Calculations on AuAsP2S7 (C2) with DFT (PBEsol) yield a hole effective mass mh* harmonically averaged over directions of 0.823 m₀.
With DFT (PBE), we obtain for InGa4P5 (R3m, no. 160) (external pressure of 1.5 GPa) a hole effective mass mh* harmonically averaged over directions of 0.236 m₀.
With DFT (r2SCAN), we obtain for HgZn5Te6 (Cm, no. 8) a hole effective mass mh* harmonically averaged over directions of 0.198 m₀.
Calculations on GaB3N3P (Pmm2, no. 25) (external pressure of 2 GPa) with rev-vdW-DF2 yield a hole effective mass mh* harmonically averaged over directions of 0.613 m₀.
With DFT (PBE), we obtain for Pb3SnTi2O9 (Pmm2) (+2.4% biaxial strain in the (010) plane) a hole effective mass mh* harmonically averaged over directions of 0.741 m₀, a strain energy Es of 4.651 meV/atom and an average in-plane stress (σxx + σyy)/2 (tensile > 0) of 2.291 GPa.
Calculations on MgCd4Zn3O8 (Pm, no. 6) (+2.4% uniaxial deformation along [001], cell otherwise fixed) with DFT-LDA yield a hole effective mass mh* harmonically averaged over directions of 0.241 m₀, a strain energy Es of 4.337 meV/atom and a σ (uniaxial, tension positive) of 4.329 GPa.
With mBJ, we obtain for Ti5SiN8 (F-43m, no. 216) a hole effective mass mh* harmonically averaged over directions of 0.809 m₀.
With GLLB-SC, we obtain for a sheet of Al4TeSe2S a hole effective mass mh* harmonically averaged over directions of 0.266 m₀.
With DFT (PBE), we obtain for SnZnTe2 (P6_3mc, no. 186) a hole effective mass mh* harmonically averaged over directions of 0.370 m₀.
Calculations on Y2ScAlO6 (P-6m2) with AM05 yield a hole effective mass mh* harmonically averaged over directions of 1.411 m₀.
With LAK, we obtain for Mo2S3Se (P3m1, no. 156) (+3% biaxial strain parallel to (0001), zero out-of-plane strain) a hole effective mass mh* harmonically averaged over directions of 0.658 m₀.
Calculations on lanthanum zirconate pyrochlore (uniaxial strain ∥ [001]: -2.4%) with DFT (PBEsol) yield a hole effective mass mh* harmonically averaged over directions of 0.798 m₀, a strain energy Es of 5.619 meV/atom and a σ (uniaxial, tension positive) of -5.084 GPa.
Calculations on PbSnSSe (Amm2, no. 38) with vdW-DF-C09 yield a hole effective mass mh* harmonically averaged over directions of 0.124 m₀.
With DFT-LDA, we obtain for ScTaO4 (P21) (remark: doubtful) a hole effective mass mh* harmonically averaged over directions of 3.240 m₀.
With PBE+D3(BJ), we obtain for Al8Se7S (P3m1, no. 156) a hole effective mass mh* harmonically averaged over directions of 0.436 m₀.
With DFT (r2SCAN), we obtain for Y3ScAl2N6 (Pmmm, no. 47) a hole effective mass mh* harmonically averaged over directions of 0.361 m₀.
Calculations on stannic chloride (P2/c, no. 13) (+2.4% isotropic strain within the (001) plane) with r2SCAN+D3(BJ) (remark: doubtful) yield a hole effective mass mh* harmonically averaged over directions of 2.280 m₀.
With DFT (PBE), we obtain for BaSrHf2O6 (Fm-3m) (remark: doubtful) a hole effective mass mh* harmonically averaged over directions of 1.239 m₀.
With DFT (PBE), we obtain for aluminium niobate (P-4m2, no. 115) (remark: doubtful) a hole effective mass mh* harmonically averaged over directions of 1.040 m₀.
With DFT-LDA, we obtain for Mg2ZnO3 (P3m1, no. 156) (-0.8% isotropic strain within the (0001) plane) a hole effective mass mh* harmonically averaged over directions of 1.008 m₀, a strain energy Es of 0.999 meV/atom and an average in-plane stress (σxx + σyy)/2 (tensile > 0) of -1.578 GPa.
With vdW-DF-C09, we obtain for oxygen (P3_221, no. 154) a hole effective mass mh* harmonically averaged over directions of 3.352 m₀.
Calculations on PbMg2I6 (R3m, no. 160) (-2.4% uniaxial deformation along [0001], cell otherwise fixed) with PBE+D3(BJ) yield a hole effective mass mh* harmonically averaged over directions of 1.071 m₀, a strain energy Es of 1.592 meV/atom and a σ (uniaxial, tension positive) of -0.617 GPa.
Calculations on Ta2O5 (Cmmm) (+1% biaxial strain in the (100) plane) with DFT (PBE) yield a hole effective mass mh* harmonically averaged over directions of 2.291 m₀, a strain energy Es of 3.884 meV/atom and an average in-plane stress (σxx + σyy)/2 (tensile > 0) of 4.585 GPa.
Calculations on monoclinic soda ash with DFT (r2SCAN) (remark: doubtful) yield a hole effective mass mh* harmonically averaged over directions of 3.040 m₀.
Calculations on Li16Sb2N8O (R-3, no. 148) (external pressure of 9 GPa) with DFT (PBE) yield a hole effective mass mh* harmonically averaged over directions of 0.836 m₀.
Calculations on LaTa3O9 (C2/m) (+1% uniaxial strain along [010]) with DFT (r2SCAN) (remark: doubtful) yield a hole effective mass mh* harmonically averaged over directions of 1.640 m₀.
Calculations on MgSn5O6 (P4mm) (+1.5% biaxial strain in the (001) plane, other dimensions held) with r2SCAN+D3(BJ) yield a hole effective mass mh* harmonically averaged over directions of 1.406 m₀, a strain energy Es of 4.255 meV/atom and an average in-plane stress (σxx + σyy)/2 (tensile > 0) of 2.855 GPa.
Calculations on Cd2HgZnS4 (P3m1, no. 156) (+1.6% biaxial strain parallel to (0001), zero out-of-plane strain) with DFT (PBE) yield a hole effective mass mh* harmonically averaged over directions of 0.261 m₀, a strain energy Es of 4.236 meV/atom and an average in-plane stress (σxx + σyy)/2 (tensile > 0) of 1.829 GPa.
Calculations on defect pyrochlore silver tantalate (-2.4% isotropic strain within the (110) plane) with DFT (PBE) (remark: doubtful) yield a hole effective mass mh* harmonically averaged over directions of 1.137 m₀.
With DFT (PBEsol), we obtain for Li2VBiO6 (R3) a hole effective mass mh* harmonically averaged over directions of 1.476 m₀.
With PBE+D3(BJ), we obtain for Sn4S5Se3 (P3m1, no. 156) (remark: doubtful: the gap is so narrow that the bands may be inverted) a hole effective mass mh* harmonically averaged over directions of 0.596 m₀.
With DFT (PBEsol), we obtain for Cd4SeS3 (P-43m, no. 215) a hole effective mass mh* harmonically averaged over directions of 0.235 m₀.